First-principles data

- La₃SrTe₄ [No. 166], anion: Te: r²SCAN+rVV10 reaction energy for hydrolysis to H₂Te 0.12 eV per H₂O
- Ag₃NdTe₃ [No. 148], anion: Te: r2SCAN reaction energy for hydrolysis to H₂Te -0.39 eV per H₂O